Computed values

HSE06 ΔSCF on r2SCAN+rVV10 geometries run on hydroxylated m-HfO2(-111) slab with 2.3 singly coordinated and 2.3 bridge-bonded OH groups per nm² of surface, surface Hf atom (bonded to 6 O, and to O of the adsorbate; 1.8 Å below the adsorbate-free surface's top heavy atom) beside intact adsorbed EtOH, coverage 0.76 × 10¹⁴ cm⁻² (remark: its lab check passed, but had no case like this; less sure for a transition metal in a compound) finished: ΔBE(Hf 4f7/2) vs. the substrate peak = 0.18 eV